Calculated properties

hybrid DFT (HSE06) gives As2Cl5 (P-1) a computed minimum vertical gap between the valence and conduction bands of 2.68 eV.

DFT (r2SCAN) predicts that TaNb2Sn (Ama2) has a ρ of 10.83 g/cm^3, a signed distance to the hull of all other phases (positive above) of 2 meV/atom, a cohesive energy per atom of 6.20 eV atom⁻¹ and a N(E_F) of 1.24 per eV per atom.

r²SCAN+rVV10 predicts that iridium monoboride (F-43m) (remark: without spin-orbit coupling) has a computed band gap E_g of 0.35 eV.

DFT (r2SCAN) predicts that Rb14Cu30Au15 (P4/mmm) has a ρ of 7.57 g/cm^3, a signed distance to the hull of all other phases (positive above) of 60 meV/atom, a cohesive energy per atom of 3.13 eV atom⁻¹ and a N(E_F) of 0.16 per eV per atom.